| crystal | symmetry | case | method | remark | electron effective mass m* [mₑ] |
|---|---|---|---|---|---|
| Mg4GeSiO8 | P3m1 | -0.8% uniaxial strain along [0001] | GLLB-SC | doubtful: the differences between the cells may be largely numerical noise or rounding | 0.51 |
| Cu2InAlSe4 | P-3m1 | - | PBE | - | 0.13 |
| ordered Hf₀.₅Zr₀.₅F₄ | P2 | - | optB88-vdW | doubtful | 4.75 |
| HfZrNi2Sn2 | R3m | -2% uniaxial strain along [0001] | LDA | - | 0.51 |
| ZrPtGe | F4̄3m | - | PBE | - | 1.10 |
| ScB₂N₃ | Cmcm | external pressure of 4 GPa | rev-vdW-DF2 | - | 0.61 |
| magnesium telluride | P6₃mc | - | PBE | - | 0.17 |
| α-germanium(II) telluride | - | (112̄0) plane strained biaxially by +1.6% | r2SCAN | - | 0.23 |
| rubidium hexafluoronickelate(IV) | Fm3̄m | (001) plane strained biaxially by +2% | PBEsol | doubtful | 3.44 |
| cubic perovskite lithium metatantalate | - | - | r2SCAN | doubtful | 0.42 |
| CsH₂PO₃Te | Cm | - | PBEsol | - | 0.67 |
| BaSrTi2O6 | P4/mmm | +1.2% uniaxial strain along [100] | RPBE | - | 0.60 |